DFT results

DD-PBE0 on HSE06 geometries gives the O vacancy adjacent to a Mg-on-Hf substitution in monoclinic hafnium dioxide (charge +1, spin 1/2, on the O site with 3 Hf at a mean 2.08 Å, about C1 symmetry, nucleus: O with 2 Hf at 2.00 to 2.10 Å and 1 Mg at 2.11 Å, 2.57 Å from the atom with the most spin) (remark: this charge is never the stable one) an isotropic hyperfine interaction with the oxygen-17 nucleus of -17.5 MHz, an anisotropic ¹⁷O hyperfine coupling constant b (A∥ = a + 2b) of -14.0 MHz, a ¹⁷O NQCC of 1.83 MHz and an integrated spin magnetization in the atom's Voronoi volume of 0.081 electrons.
HSE06 gives N on O's site in theta-Al2O3 (C2/m) (charge +2, spin 1/2, on the O site with 3 Al at a mean 1.83 Å, about C1 symmetry, nucleus: O with 3 Al at 1.73 to 1.87 Å, 2.7 Å from the atom with the most spin) an isotropic hyperfine interaction with the oxygen-17 nucleus of -7.09 MHz, an anisotropic ¹⁷O hyperfine coupling constant b (A∥ = a + 2b) of -4.22 MHz, a ¹⁷O NQCC of 3.74 MHz, a η_EFG of 0.21, an integrated spin magnetization in the atom's Voronoi volume of 0.022 electrons and a s-orbital spin population in the atom's PAW sphere of 0.001 electrons.